Simulation summary

## rhombohedral C2TiV(10-10) slab (R-3m), d_slab = 5.2 Å
PBE results
WF: 4.07 eV

## tetragonal AsB2P (P-4m2), neutral hydrogen interstitial, vs. pure elements, 32 atoms/cell
LDA results
remark: doubtful: it includes the strain energy of another functional's geometry
E_form: 1.88 eV

## monoclinic Al3Ga2 (C2/m)
PBE results
remark: doubtful
DOS within ~0.4 eV of EF: 0.373 states/eV per atom

## monoclinic Mg5O7Zn2 (C2/m)
PBEsol results
electron band mass: 0.31 m₀

## HfO2S3SeZr, substitutional arsenic on the oxygen site (next to 1 S) in a sheet, doped with 25% arsenic, biaxially strained in-plane by -2%
HSE06 results
computed widest DOS gap near the Fermi level EF: 1.419 eV
computed occupied-unoccupied gap: 0.000 eV

## InGa3S4 (P3m1), Sn substituting for Ga (site 1 of 3), 1 in 12
PBE+D3(BJ) results
lattice parameter a: 3.698 angstrom
c: 15.68 angstrom
mean dopant–neighbour distance over the 4 closest atoms: 2.601 angstrom
per-atom volume change ΔV/V0: 1.784 %

## Pt2Mo-type VNi2 (Immm), (001) surface, 11.3 Å film
optB86b-vdW results
DOS within ~0.2 eV of EF: 1.209 states/eV per atom

## monoclinic Ge6S4Se2Sn3Te3 (Cm)
PET-OMAD-S (machine-learned potential) results
formation enthalpy: -0.25 eV atom⁻¹